Computed values

hybrid DFT (HSE06) predicts that La2CoIrGe2 (space group P-4m2) (remark: doubtful) has an enthalpy of mixing ΔH_mix from the P4/nmm end members LaCoGe and LaIrGe of 54.99 meV atom⁻¹.